Computed values

Calculations on Al1 Cd1 In1 Se4 [I-4] with TASK yield a computed excess of the least direct gap over the band gap in TASK of 0.00 eV. Calculations on MgAl2GeN4 [Pmn21] with TASK yield a computed excess of the least direct gap over the band gap in TASK of 0.00 eV.